Simulation summary

At the PBEsol level, NiAs-type NbS (#194) shows a maximum-to-minimum directional resistivity ratio of 1.05, an electrical resistivity due to phonon scattering at 300 K along the least resistive direction of 33.46 μΩ·cm and an electrical resistivity of a square nanowire 8 nm wide at 300 K of 42.4 μΩ·cm.

According to PBEsol, cubic intermetallic Sc2OsAg (#225) has a maximum-to-minimum directional resistivity ratio of 1.00, an electrical resistivity due to phonon scattering at 300 K along the least resistive direction of 8.94 μΩ·cm, an electrical resistivity of a square nanowire 8 nm wide at 300 K of 16.0 μΩ·cm, a Drude relaxation time at 300 K of 19.8 fs, a DFT-PBEsol intraband plasma frequency of 5.26 eV and a Ziman resistivity ρe-ph at T = 77 K of 1.33 μΩ·cm.

According to PBEsol, tetragonal potassium ruthenium phosphide (KRuP) (#129) has a maximum-to-minimum directional resistivity ratio of 2.95, an electrical resistivity due to phonon scattering at 300 K along the least resistive direction of 20.07 μΩ·cm, an electrical resistivity of a square nanowire 8 nm wide at 300 K of 44.1 μΩ·cm, a Drude relaxation time at 300 K of 30.4 fs, a DFT-PBEsol intraband plasma frequency of 2.50 eV and a Ziman resistivity ρe-ph at T = 77 K of 3.23 μΩ·cm.

At the PBEsol level, tetragonal intermetallic CaAu4Zn2 (#139) shows a maximum-to-minimum directional resistivity ratio of 1.02, an electrical resistivity due to phonon scattering at 300 K along the least resistive direction of 13.52 μΩ·cm, an electrical resistivity of a square nanowire 8 nm wide at 300 K of 30.2 μΩ·cm, a Drude relaxation time at 300 K of 10.7 fs, a DFT-PBEsol intraband plasma frequency of 5.79 eV and a Ziman resistivity ρe-ph at T = 77 K of 2.88 μΩ·cm.

At the PBEsol level, trigonal PtTeSe (#156) shows a maximum-to-minimum directional resistivity ratio of 1.24, an electrical resistivity due to phonon scattering at 300 K along the least resistive direction of 20.97 μΩ·cm and an electrical resistivity of a square nanowire 8 nm wide at 300 K of 46.5 μΩ·cm.

At the PBEsol level, tetragonal intermetallic YbCoIn5 (#123) shows a maximum-to-minimum directional resistivity ratio of 1.59, an electrical resistivity due to phonon scattering at 300 K along the least resistive direction of 11.33 μΩ·cm, an electrical resistivity of a square nanowire 8 nm wide at 300 K of 25.9 μΩ·cm, a Drude relaxation time at 300 K of 23.4 fs, a DFT-PBEsol intraband plasma frequency of 4.03 eV and a Ziman resistivity ρe-ph at T = 77 K of 2.46 μΩ·cm.

At the PBEsol level, tetragonal yttrium cobalt boride (YCo2B2) (#139) shows a maximum-to-minimum directional resistivity ratio of 1.76, an electrical resistivity due to phonon scattering at 300 K along the least resistive direction of 8.10 μΩ·cm and an electrical resistivity of a square nanowire 8 nm wide at 300 K of 18.3 μΩ·cm.

At the PBEsol level, shandite-type Pd3Pb2S2 shows a maximum-to-minimum directional resistivity ratio of 1.70, an electrical resistivity due to phonon scattering at 300 K along the least resistive direction of 63.83 μΩ·cm, an electrical resistivity of a square nanowire 8 nm wide at 300 K of 137.7 μΩ·cm, a Drude relaxation time at 300 K of 13.5 fs, a DFT-PBEsol intraband plasma frequency of 2.03 eV and a Ziman resistivity ρe-ph at T = 77 K of 18.26 μΩ·cm.

At the PBEsol level, Li2BaMg2Si2 (R-3m) shows a maximum-to-minimum directional resistivity ratio of 1.07, an electrical resistivity due to phonon scattering at 300 K along the least resistive direction of 63.83 μΩ·cm, an electrical resistivity of a square nanowire 8 nm wide at 300 K of 162.9 μΩ·cm and an electron–phonon resistivity ρe-ph at 300 K times mass density of 176.0 μΩ cm g/cm³.

According to PBEsol, antiperovskite Lu3InN has a maximum-to-minimum directional resistivity ratio of 1.00, an electrical resistivity due to phonon scattering at 300 K along the least resistive direction of 21.10 μΩ·cm, an electrical resistivity of a square nanowire 8 nm wide at 300 K of 47.6 μΩ·cm, a Drude relaxation time at 300 K of 20.2 fs, a DFT-PBEsol intraband plasma frequency of 3.39 eV and a Ziman resistivity ρe-ph at T = 77 K of 3.40 μΩ·cm.

According to PBEsol, tetragonal LaIr2Si2N (#139) has a maximum-to-minimum directional resistivity ratio of 1.19, an electrical resistivity due to phonon scattering at 300 K along the least resistive direction of 28.97 μΩ·cm and an electrical resistivity of a square nanowire 8 nm wide at 300 K of 45.3 μΩ·cm.

According to PBEsol, alpha-ThSi2-type LaSi2 (#141) has a maximum-to-minimum directional resistivity ratio of 1.07, an electrical resistivity due to phonon scattering at 300 K along the least resistive direction of 19.72 μΩ·cm, an electrical resistivity of a square nanowire 8 nm wide at 300 K of 33.4 μΩ·cm, a Drude relaxation time at 300 K of 8.4 fs, a DFT-PBEsol intraband plasma frequency of 5.32 eV and a Ziman resistivity ρe-ph at T = 77 K of 2.68 μΩ·cm.

At the PBEsol level, rutile-type OsO2 shows a maximum-to-minimum directional resistivity ratio of 1.18, an electrical resistivity due to phonon scattering at 300 K along the least resistive direction of 28.38 μΩ·cm, an electrical resistivity of a square nanowire 8 nm wide at 300 K of 48.5 μΩ·cm, a Drude relaxation time at 300 K of 13.7 fs, a DFT-PBEsol intraband plasma frequency of 3.46 eV and a Ziman resistivity ρe-ph at T = 77 K of 1.82 μΩ·cm.

At the PBEsol level, cubic TiC shows a maximum-to-minimum directional resistivity ratio of 1.00, an electrical resistivity due to phonon scattering at 300 K along the least resistive direction of 12.49 μΩ·cm, an electrical resistivity of a square nanowire 8 nm wide at 300 K of 35.2 μΩ·cm, a Drude relaxation time at 300 K of 30.3 fs, a DFT-PBEsol intraband plasma frequency of 3.59 eV and a Ziman resistivity ρe-ph at T = 77 K of 0.42 μΩ·cm.

According to PBEsol, orthorhombic Cu3TiTe2S2 (#35) has a maximum-to-minimum directional resistivity ratio of 5.92, an electrical resistivity due to phonon scattering at 300 K along the least resistive direction of 43.85 μΩ·cm, an electrical resistivity of a square nanowire 8 nm wide at 300 K of 49.2 μΩ·cm, a Drude relaxation time at 300 K of 10.0 fs, a DFT-PBEsol intraband plasma frequency of 2.24 eV and a Ziman resistivity ρe-ph at T = 77 K of 18.22 μΩ·cm.

At the PBEsol level, tetragonal GeAs (#107) shows a maximum-to-minimum directional resistivity ratio of 7.16, an electrical resistivity due to phonon scattering at 300 K along the least resistive direction of 6.20 μΩ·cm, an electrical resistivity of a square nanowire 8 nm wide at 300 K of 17.0 μΩ·cm, a Drude relaxation time at 300 K of 8.7 fs, a DFT-PBEsol intraband plasma frequency of 8.05 eV and a Ziman resistivity ρe-ph at T = 77 K of 1.40 μΩ·cm.

At the PBEsol level, tetragonal magnesium rhodium hydride (Mg2RhH2) (#139) shows a maximum-to-minimum directional resistivity ratio of 1.35, an electrical resistivity due to phonon scattering at 300 K along the least resistive direction of 18.10 μΩ·cm and an electrical resistivity of a square nanowire 8 nm wide at 300 K of 29.3 μΩ·cm.

According to PBEsol, L12 LiAu3 has a maximum-to-minimum directional resistivity ratio of 1.00, an electrical resistivity due to phonon scattering at 300 K along the least resistive direction of 7.75 μΩ·cm, an electrical resistivity of a square nanowire 8 nm wide at 300 K of 25.0 μΩ·cm, a Drude relaxation time at 300 K of 16.8 fs, a DFT-PBEsol intraband plasma frequency of 6.14 eV and a Ziman resistivity ρe-ph at T = 77 K of 1.56 μΩ·cm.

According to PBEsol, orthorhombic intermetallic Ca2MgPt2 (#71) has a maximum-to-minimum directional resistivity ratio of 1.53, an electrical resistivity due to phonon scattering at 300 K along the least resistive direction of 7.94 μΩ·cm and an electrical resistivity of a square nanowire 8 nm wide at 300 K of 18.5 μΩ·cm.

According to PBEsol, tetragonal intermetallic Th2Tl (#140) has a maximum-to-minimum directional resistivity ratio of 1.62, an electrical resistivity due to phonon scattering at 300 K along the least resistive direction of 29.95 μΩ·cm, an electrical resistivity of a square nanowire 8 nm wide at 300 K of 43.2 μΩ·cm, a Drude relaxation time at 300 K of 9.1 fs, a DFT-PBEsol intraband plasma frequency of 3.65 eV and a Ziman resistivity ρe-ph at T = 77 K of 9.20 μΩ·cm.

At the PBEsol level, ThS (Fm-3m) shows a maximum-to-minimum directional resistivity ratio of 1.00, an electrical resistivity due to phonon scattering at 300 K along the least resistive direction of 6.95 μΩ·cm and an electrical resistivity of a square nanowire 8 nm wide at 300 K of 16.3 μΩ·cm.

According to PBEsol, tetragonal magnesium hafnium hydride (MgHfH4) (#123) has a maximum-to-minimum directional resistivity ratio of 1.97, an electrical resistivity due to phonon scattering at 300 K along the least resistive direction of 11.82 μΩ·cm, an electrical resistivity of a square nanowire 8 nm wide at 300 K of 21.5 μΩ·cm, a Drude relaxation time at 300 K of 15.8 fs, a DFT-PBEsol intraband plasma frequency of 4.19 eV and a Ziman resistivity ρe-ph at T = 77 K of 2.90 μΩ·cm.

According to PBEsol, orthorhombic intermetallic BaCuSn2 (#63) has a maximum-to-minimum directional resistivity ratio of 3.15, an electrical resistivity due to phonon scattering at 300 K along the least resistive direction of 23.44 μΩ·cm, an electrical resistivity of a square nanowire 8 nm wide at 300 K of 43.0 μΩ·cm, a Drude relaxation time at 300 K of 8.6 fs, a DFT-PBEsol intraband plasma frequency of 4.10 eV and a Ziman resistivity ρe-ph at T = 77 K of 7.31 μΩ·cm.

According to PBEsol, rock-salt LuS (Fm-3m) has a maximum-to-minimum directional resistivity ratio of 1.00, an electrical resistivity due to phonon scattering at 300 K along the least resistive direction of 19.58 μΩ·cm, an electrical resistivity of a square nanowire 8 nm wide at 300 K of 26.9 μΩ·cm, a Drude relaxation time at 300 K of 4.5 fs, a DFT-PBEsol intraband plasma frequency of 7.43 eV and a Ziman resistivity ρe-ph at T = 77 K of 3.91 μΩ·cm.

According to PBEsol, cubic copper sulfide (CuS2) (#205) has a maximum-to-minimum directional resistivity ratio of 1.00, an electrical resistivity due to phonon scattering at 300 K along the least resistive direction of 31.67 μΩ·cm, an electrical resistivity of a square nanowire 8 nm wide at 300 K of 41.6 μΩ·cm and an electron–phonon resistivity ρe-ph at 300 K times mass density of 138.7 μΩ cm g/cm³.

At the PBEsol level, NbPt2 (Immm) shows a maximum-to-minimum directional resistivity ratio of 4.54, an electrical resistivity due to phonon scattering at 300 K along the least resistive direction of 6.58 μΩ·cm and an electrical resistivity of a square nanowire 8 nm wide at 300 K of 10.8 μΩ·cm.

According to PBEsol, A15 Zr3Au (Pm-3n) has a maximum-to-minimum directional resistivity ratio of 1.00, an electrical resistivity due to phonon scattering at 300 K along the least resistive direction of 47.08 μΩ·cm, an electrical resistivity of a square nanowire 8 nm wide at 300 K of 57.7 μΩ·cm, a Drude relaxation time at 300 K of 6.7 fs, a DFT-PBEsol intraband plasma frequency of 3.94 eV and a Ziman resistivity ρe-ph at T = 77 K of 8.11 μΩ·cm.

According to PBEsol, cubic intermetallic MgPtBi (#216) has a maximum-to-minimum directional resistivity ratio of 1.00, an electrical resistivity due to phonon scattering at 300 K along the least resistive direction of 11.50 μΩ·cm, an electrical resistivity of a square nanowire 8 nm wide at 300 K of 24.3 μΩ·cm, a Drude relaxation time at 300 K of 12.9 fs, a DFT-PBEsol intraband plasma frequency of 5.74 eV and a Ziman resistivity ρe-ph at T = 77 K of 2.25 μΩ·cm.

According to PBEsol, θ-CuGa2 (#123) has a maximum-to-minimum directional resistivity ratio of 1.34, an electrical resistivity due to phonon scattering at 300 K along the least resistive direction of 6.46 μΩ·cm, an electrical resistivity of a square nanowire 8 nm wide at 300 K of 13.9 μΩ·cm, a Drude relaxation time at 300 K of 11.0 fs, a DFT-PBEsol intraband plasma frequency of 7.92 eV and a Ziman resistivity ρe-ph at T = 77 K of 1.27 μΩ·cm.

According to PBEsol, tetragonal ytterbium nickel phosphide (YbNi2P2) (#139) has a maximum-to-minimum directional resistivity ratio of 1.90, an electrical resistivity due to phonon scattering at 300 K along the least resistive direction of 6.92 μΩ·cm, an electrical resistivity of a square nanowire 8 nm wide at 300 K of 15.9 μΩ·cm, a Drude relaxation time at 300 K of 27.1 fs, a DFT-PBEsol intraband plasma frequency of 4.22 eV and a Ziman resistivity ρe-ph at T = 77 K of 1.29 μΩ·cm.

At the PBEsol level, rhombohedral hafnium nitride (Hf3N) (#167) shows a maximum-to-minimum directional resistivity ratio of 1.99, an electrical resistivity due to phonon scattering at 300 K along the least resistive direction of 39.06 μΩ·cm, an electrical resistivity of a square nanowire 8 nm wide at 300 K of 49.1 μΩ·cm, a Drude relaxation time at 300 K of 8.7 fs, a DFT-PBEsol intraband plasma frequency of 3.10 eV and a Ziman resistivity ρe-ph at T = 77 K of 9.53 μΩ·cm.

At the PBEsol level, trigonal titanium vanadium tin nitride (Ti3VSn2N2) (#156) shows a maximum-to-minimum directional resistivity ratio of 2.77, an electrical resistivity due to phonon scattering at 300 K along the least resistive direction of 16.63 μΩ·cm and an electrical resistivity of a square nanowire 8 nm wide at 300 K of 24.4 μΩ·cm.